* tetragonal MoSi2 (molybdenum disilicide) in I4/mmm, S at an interstitial site (S(i)), H2S/H2 atmosphere at 1 bar per gas, in the absence of compound formation: RPBE on rescaled r²SCAN geometries (remark: not checked against measurements) log10 of the solubility in S atoms per host atom (100 °C) -90.8, log10 of the solubility in S atoms per host atom (400 °C) -51.4, log10 of the solubility in S atoms per host atom (800 °C) -33.1
* reaction of TaHBr4 with H2 to form TaH2Br3 and HBr in the gas phase: ωB97X-D3(BJ) reaction entropy at 298 K and 1 bar 30.9 J/(mol K), zero-point contribution to the reaction enthalpy 6.7 kJ/mol
* aqueous acid–base equilibrium [Pt(C3H2O4)(H2O)2] ⇌ H⁺ + [Pt(C3H2O4)(OH)(H2O)]⁻, ligand, in any protonation state: malonate: ωB97M-V/SMD//B3LYP-D4 with no outer waters and a literature proton hydration energy (remark: this method missed its lab check; the method's mean absolute error on like measurements is 4.1 log units; a structure keeps a stray imaginary mode) pKa at 25 °C 3.2, standard Gibbs energy of reaction at 25 °C 18.5 kJ/mol
* grain-boundary In in fcc Cu (Σ27 symmetric tilt, (115) plane, [1-10] axis), solute on the Cu site 2.6 Å away from the interface plane, boundary area of 1.00 nm² per solute atom: r²SCAN (remark: this method missed its lab check) segregation energy from a substitutional site in bulk Cu (negative if bound) -0.11 eV
* α-AlF3(01-12) at its sixfold site, reaction AlCl2* + F* + SiCl4(g) → AlCl3* + SiFCl3(g) at a top Al atom (originally bonded to 6 F), 1.92 nm² cell: rev-vdW-DF2//r²SCAN+rVV10 (remark: not checked against measurements; a state may be metastable) reaction energy of the ligand's uptake 0.68 eV
* 4H-silicon carbide, vanadium atom occupying a Si lattice site paired with a P atom occupying a C lattice site, 4H polytype, charge 0, spin 1, on the quasi-cubic site of C and the quasi-cubic site of Si, about C3v symmetry, nucleus: Si with 4 C at 1.84 to 1.90 Å, 3.17 Å from the atom with the most spin, mean of 6 alike: HSE net spin on the atom (in its Voronoi cell) 0.005 electrons, net s spin on the atom (in its PAW sphere) 0.001 electrons, net p spin on the atom (in its PAW sphere) 0.002 electrons
* Gd-doped m-Hf0.75Zr0.25O2 (P21/c), 12.5 cat% Gd, with 3.12% compensating O vacancies, 0 GPa, Hf21Zr7Gd4O62 quasirandom supercell, single configuration: r²SCAN+rVV10 (remark: not checked against measurements) shortest edge of the pseudocubic cell 5.157 Å, middle edge of the pseudocubic cell 5.218 Å, longest edge of the pseudocubic cell 5.310 Å
* polar orthorhombic (Pca21) Hf0.5Zr0.5O2 with Ho on 18.8% of the cation sites and compensating vacancies on 4.69% of the O sites, stress-free, one quasi-random Hf13Zr13Ho6O61 cell, single domain, axis 1 the long one and 3 along the polarization as counted from fluorite: HSE (remark: not checked against measurements; the polar phase is strongly distorted; a more distorted form of the stress-free polar phase is lower) elastic constant C44 56 GPa, elastic constant C55 65 GPa, elastic constant C66 77 GPa
* OH-terminated amorphous Ta2O5 (4.7 OH nm⁻²), C atom (bonded to H and 2 C; one of 3 alike) of intact adsorbed pyridine, adsorbed at an areal density of 0.79/nm²: r²SCAN on r²SCAN+rVV10 geometries (remark: one small patch, and a learned potential made the glass; the surface is metastable, as it has a lower form) Bader charge of C (ground state) 0.04 e, Bader charge of C (with the core hole, counting its charge) -1.23 e, adsorbate's gain of Bader electrons with the core hole (which overstates the charge transfer) 0.12, range of the initial-state C 1s shifts over the like atoms (highest less lowest) 0.40 eV
* Si3N4 on (111)-oriented Si, Si atom (bonded to 3 N at 1.73 to 1.81 Å and 1 Si at 2.63 Å; 2.2 Å from the defect's centre; 1.1 Å into the amorphous Si3N4 from the interface) at an N vacancy (charge 0; spin moment 1 μB; 1.2 Å into the amorphous Si3N4 from the interface) in a stack: HSE (remark: one small model of the interface) intrinsic-atomic-orbital (IAO) charge of Si (ground state) 1.07 e
* RuCp2 adsorbed on bare zinc-blende ZnS(110), intact molecule, surface coverage 0.82 nm^-2: ωB97M-V//r²SCAN+rVV10 (remark: the same calculation in r2SCAN+rVV10 missed its lab check) adsorption energy (negative if bound) -0.75 eV
* gaseous Si(nPr), name: propylsilicon: G0W0@ωB97X-D3(BJ)//ωB97X-D3(BJ) (remark: not checked against measurements) binding energy of occupied level 1 (counted from the highest, with levels of like energy grouped) 7.1 eV, binding energy of occupied level 2 (counted from the highest, with levels of like energy grouped) 9.2 eV, binding energy of occupied level 3 (counted from the highest, with levels of like energy grouped) 9.6 eV, binding energy of occupied level 4 (counted from the highest, with levels of like energy grouped) 12.4 eV, binding energy of occupied level 5 (counted from the highest, with levels of like energy grouped) 12.4 eV, binding energy of occupied level 6 (counted from the highest, with levels of like energy grouped) 12.9 eV
* a-InGaZnO (In:Ga:Zn = 1:4:1), Ga atom (bonded to 4 O at 1.78 to 1.94 Å), defect-free, melt-quenched sample 6: LAK on r²SCAN geometries (remark: such values missed their lab check; a learned potential made the glass) quadrupole coupling C_Q of ⁷¹Ga 24.2 MHz
* clean Ta(110), C atom (in C3H7O; bonded to H, O and 2 C) of reacted iPrOH (split into C3H7O (on Ta) and H (on Ta)), adsorbed at an areal density of 0.81/nm²: RPBE ΔSCF on r²SCAN+rVV10 geometries (remark: other products may be lower) core-level C 1s binding energy (from the Fermi level, calibrated to one measured line) 286.37 eV
* AlN (aluminum nitride), Zn–Ca complex (Zn(Al)–Ca(Al)), charge -1, spin 1/2, about Cs symmetry, nucleus: N with 3 Al at 1.84 to 1.86 Å and 1 Zn at 1.99 Å, 3.08 Å from the atom with the most spin, mean of 2 alike: HSE net p spin on the atom (in its PAW sphere) 0.019 electrons
* amorphous In-Ga-Zn oxide (In:Ga:Zn = 5:1:3), Zn atom (bonded to 3 O and 1 H; to 4 O without the defect; 1.97 Å from the defect) at an O vacancy holding two H (charge +2; as one H on metal and a hydroxyl; the missing O was bonded to 2 In and 2 Zn; nearest metals In at 1.9 Å, Zn at 2.1 Å, Zn at 2.2 Å, In at 2.6 Å and Zn at 3.7 Å): r²SCAN (remark: not checked against measurements; a learned potential made the glass; without the cell's charged background, about 0.2 eV higher per unit of positive charge; with the core hole its sign may differ) initial-state Zn 1s binding-energy shift (relative to its element's mean in the defect-free film) 1.11 eV, initial-state Zn 1s binding-energy shift (relative to the same atom without the defect) 0.77 eV